Compound & Case & Functional & Remark & Iodine-hydrogen distance in the activated complex (bond being broken) [Å] & Rigid-slab imaginary frequency at the first-order saddle point, given as a positive number [1/cm] & net Bader charge of the adsorbate at the transition state [e] & Zero-point energy correction to the forward activation energy [eV] \\
\hline
elementary step HI* → H* + I* on the Al-terminated Al$_3$Ti(110) surface bearing 6.4 pre-adsorbed I per nm² & surface cell area 1.4 nm² & rev-vdW-DF2 & the layer has a lower arrangement that the search missed & 1.83 & 146 & -0.35 & -0.08 \\